BEEF-vdW predicts that Rb2BeO2 (space group Ibam, No. 72) has a formation energy per atom of -1.74 eV/atom.
PET-MAD-S 1.6 (machine-learned potential) predicts that BaPdAlGa (space group R3m, No. 160) has a bulk modulus of 59 GPa.
PBEsol predicts that Ca2ScAuO6 (space group Fm-3m) has a computed band gap Eg of 1.80 eV.
r2SCAN predicts that MgCu4In (space group F-43m) (remark: without LO-TO splitting) has a highest-frequency Γ mode without LO–TO splitting of 307 cm^-1.
PBEsol predicts that BaSrScNbO6 (space group Cm, No. 8) (+1% biaxial strain in the (001) plane, other dimensions held) has a strain energy per atom of 3.005 meV/atom and an average of the two in-plane principal stresses (tension taken as positive) of 3.532 GPa.
HSE06 gives Fe2IrAl3 (space group P4/mmm) an average DOS within approximately ±0.4 eV of the Fermi level of 0.229 states/eV per atom, a spin polarization near EF of -27.13 % and a max. atomic spin moment ms of 2.681 μB.
PBEsol predicts that PdAl3 (space group P21/m) has an electron-phonon resistivity at 300 K of 12.1 uOhm cm.
r2SCAN predicts that KClF (space group I4/mmm, No. 139) has an atomic volume of 21.7 Å³/atom.
PBEsol+SOC gives ordered Ta0.5Nb1.5Mn (space group Fmm2, No. 42) an average DOS within approximately ±0.4 eV of the Fermi level of 1.302 states/eV per atom, a max. atomic spin moment ms of 0.955 μB and a largest single-atom μ_orb (magnitude) of 0.028 μB.
r2SCAN gives Ta3W5 (space group Cmmm, No. 65) an atomic volume of 16.5 Å³/atom.
optB88-vdW predicts that NbTe2Cl2 (space group C2/m) has an average DOS within approximately ±0.2 eV of the Fermi level of 0.344 states/eV per atom.
rVV10 predicts that CoV2S6 (space group C2/m, No. 12) (remark: without LO-TO splitting) has a highest-frequency Γ mode without LO–TO splitting of 417 cm^-1.